Calculated properties

When the reaction Se-Se + CH3OH → Se-OCH3 + H-Se of one molecule with one Se-Se bond in amorphous GeSe₂ network (at one 2.35 Å bond picked as typical, with the attacked Se bonded to 1 Se and 1 Ge, and the leaving Se to 1 Se and 1 Ge at an angle of 100° to the bond) is calculated with PBE0-D3(BJ) on r²SCAN+rVV10 geometries (remark: the same calculation in r2SCAN+rVV10 missed its lab check on reaction energies; a learned potential made the glass), the reaction energy (from the free gas and the empty glass, negative if favourable) is 1.18 eV. When one impact of a neutral 50 eV Ar atom on CH₃/Si(111) at full coverage, one CH₃ per surface Si atom (incident along the normal, on a line that passes 1.03 Å from H 2.3 Å above the top and 1.30 Å from H 2.3 Å above the top, slab at 0 K) is calculated with r²SCAN molecular dynamics (remark: one trajectory, not a mean), the closest approach of the projectile to any C atom is 2.03 Å, the closest approach of the projectile to any H atom is 1.53 Å, the closest approach of the projectile to any Si atom is 1.52 Å, the greatest recoil energy of any of the slab's Si atoms is 11.96 eV, the greatest recoil energy of any of the slab's C atoms is 3.44 eV and the greatest recoil energy of any of the slab's H atoms is 1.61 eV. When the gas-phase silylation Pt(CH₃)₂(cod) + Si₂Cl₆ → Pt(SiCl₃)(CH₃)(cod) + SiCl₃CH₃ (cod: 1,5-cyclooctadiene) is calculated with PBE0-D3(BJ)//ωB97X-D3(BJ) (remark: not checked against measurements), the reaction enthalpy at 298 K is -147.5 kJ/mol. We ran HISS on Tc on Ge's site in diamond-cubic Ge (Fd-3m) (net spin 1 μB at charge 0 and 0 μB at charge -1) (remark: such values missed their lab check) and found that its emission width at 0 K (electron capture at charge 0) is 0.09 eV and its emission width at 0 K (hole capture at charge -1) is 0.09 eV. When the Σ67 (972)[-111] symmetric tilt grain boundary in bcc Mo is calculated with r²SCAN (remark: not checked against measurements), the work of separation to the crystal's plain, relaxed faces is 4.40 J/m² and the work of cleaving the perfect crystal on the boundary's planes is 6.42 J/m². When the Crᵢ defect in cubic ordered Ga₀.₂₅Al₀.₇₅P (No. 215) (an ordered alloy, with the pure elements as reservoirs) is calculated with rev-vdW-DF2 with HSE06 band edges (remark: a lower state may be missing; not checked against measurements), the formation energy with Fermi level in mid gap is 1.96 eV and the most stable charge with Fermi level in mid gap is 1 e. We ran HSE06 on a Ga dangling bond (backed by three N) with the Ga replaced by Ge, near the interface of Si₃N₄ on the polar faces of GaN (0.6 Å into the GaN from interface 1, the Ga face, (0001), of GaN against Si3N4) (remark: one site in one model; this method missed its lab check) and found that its transition level above valence band of GaN (+2/+1) is 1.11 eV and its transition level above valence band of GaN (+1/0) is 1.50 eV. When gaseous MoCl5(NH2) (name: amidopentachloromolybdenum) is calculated with CCSD(T)//ωB97X-D3(BJ) (remark: not checked against measurements; spin-contaminated), the vertical ionization energy is 10.55 eV. We ran DD-r²SCAN on Y_{Hf}–V_{O} in monoclinic hafnia (No. 14) (on the O site with 3 Hf neighbours at a mean 2.08 Å, net spin 0 μB at charge +1 and 1 μB at charge 0, in a metastable form at charge 0) and found that its mass-weighted displacement ΔQ between the charge states (+1/0) is 3.42 amu^½ Å and its largest displacement of an atom between the charge states (+1/0) is 0.28 Å. When SiH₃Cl* scission to SiH₃* + Cl* on Si-terminated PtSi (011) (axis convention b < a < c) precovered by 15.8 Si nm⁻² (1.58 nm² cell) is calculated with rev-vdW-DF2 (remark: this method missed its lab check on clean surfaces' barriers; the surface itself rearranges; the layer rearranges into a lower form than its reference; the search may have missed a lower arrangement of the layer), the reverse activation barrier from the separately adsorbed products is 1.75 eV. When Al_{C}–Ge_{C} in diamond (carbon) (charge +1, atom: Al with 9 C at 1.77 to 2.18 Å and 1 Ge at 2.25 Å, part of the defect) is calculated with HSE06 ΔSCF on r²SCAN geometries (remark: such values missed their lab check, which had only other elements; one k-point can split like atoms by about 0.3 eV), the core-level Al 2p binding-energy shift (relative to Al on C's site at charge -1) is 5.20 eV. We ran HSE06 on F on O's site next to interstitial H in HfSiO4 (I41/amd) (charge -1, spin 1/2, about C1 symmetry, nucleus: O with 1 Si at 1.65 Å and 2 Hf at 2.16 to 2.22 Å, 4.43 Å from the atom with the most spin) (remark: this charge is never the stable one; the sign means little, as η is near 1) and found that its quadrupole coupling eQVzz/h of ¹⁷O is 3.35 MHz and its field-gradient asymmetry η is 0.92. When COOH(a) → CO(a) + OH(a), RuAl(110), Al/Ru termination is calculated with optB88-vdW//rev-vdW-DF2 (remark: the same calculation in rev-vdW-DF2 missed its lab check; the saddle is mainly another motion than the bond's breaking), the activation barrier from the adsorbed reactant is 0.43 eV. When the reaction Si-O + CH3OH → Si-OCH3 + H-O of one molecule with one Si-O bond in amorphous Zn₂SiO₄ network (at one 1.66 Å bond picked for a low transition state and for a low product, with the attacked Si bonded to 4 O, and the leaving O to 1 Si and 2 Zn at angles of 125° and 130° to the bond, with the molecule beside it, before it reacts) is calculated with r²SCAN+rVV10 (remark: a learned potential made the glass; other bonds change too), the Bader charge of the attacked Si is 3.22 e, the Bader charge of the leaving O is -1.48 e, the Bader charge of the molecule's O is -1.24 e and the Bader charge of the transferred H is 0.67 e. We ran HISS on a Ga dangling bond (backed by three N) with the Ga replaced by Zn, near the interface of Si₃N₄ on the polar faces of Al₀.₂₅Ga₀.₇₅N (0.6 Å into the Al0.25Ga0.75N from interface 1, the metal face, (0001), of Al0.25Ga0.75N against Si3N4) (remark: one site in one model; shallow levels aren't counted) and found that its stable charge across the gap of Al0.25Ga0.75N is 0.00 e. When Ca_{La}–V_{O} in rhombohedral LAO (No. 167) (charge +1, atom: O with 2 Al at 1.85 to 1.95 Å, 3 La at 2.63 to 2.82 Å and 1 Ca at 2.65 Å, 2.5 Å from the defect) is calculated with HSE06 ΔSCF on r²SCAN geometries (remark: such values missed their lab check), the core-level O 1s binding-energy shift (relative to the perfect crystal) is 0.23 eV.